Computed values

A surface Al atom (bonded to 3 O, and to Cl of the adsorbate; 1.7 Å below the adsorbate-free surface's top heavy atom) beside reacted SiMe3Cl (split into C3H9Si (on O) and Cl (on Al)) on hydroxylated α-Al2O3(0001) surface with 5.1 terminal and 5.1 bridging OH groups per nm² (θ = 0.73 nm⁻²) was studied in HSE06 ΔSCF on r2SCAN+rVV10 geometries (remark: its lab check passed, but had no case like this; other products may be lower), where its Al 2p3/2 core-level shift with respect to the substrate line equals 0.33 eV.